DFT results

[PET-OMat-S (machine-learned potential)] ordered Cd0.5Zn0.5S (P-4m2), -1.6% biaxial strain parallel to (110): E_strain = 2.651 meV per atom, average in-plane normal stress (+ tensile, − compressive) = -1.150 GPa